DFT results

Calculations on the reaction O-H* + Si2Cl6 + H2O → O-Si(SiCl3)Cl2* + HCl + H2O (first ligand exchange; SiCl3 = trichlorosilyl) on α-cristobalite SiO2(101) slab with 4.9 single Si–OH groups per square nanometer of surface (calculated in a cell of 1.63 square nanometers) with r2SCAN+rVV10 yield a change in the cell's outward dipole (after the step, with any gaseous product gone, from the surface before the step) of 0.07 e Å.
Calculations on the etch step (*N)2Si(OH)2 + H2O(g) + H2O(g) → (*N)Si(OH)3 + *NH + H2O(g) (H2O breaking the Si-N back bond, with a second H2O as the proton's relay; once the site has reacted with 1 H2O; the site also has a dative bond to *NH2) on β-phase Si3N4 (0001) surface functionalized with OH at 6.0 groups/nm² and NH at 6.0 groups/nm² (computational cell spanning 1.50 nm² in the surface plane) with r2SCAN+rVV10 (remark: includes the relief of any strain from the step before; the surface is metastable, as it has a lower form) yield a change in the cell's outward dipole (after the step, with any gaseous product gone, from the surface before the step) of 0.03 e Å.
With r2SCAN+rVV10, we obtain for the etch step (*Si)(*SiH)2SiH → the surface without it + SiH2(g) (SiH2 leaving, with its neighbour's H) on H/Si(110) at a coverage of one H on every top-layer Si atom (computational cell spanning 1.25 nm² in the surface plane) (remark: for the first to leave a perfect terrace) a change in the cell's outward dipole (after the step, with any gaseous product gone, from the surface before the step) of 0.01 e Å.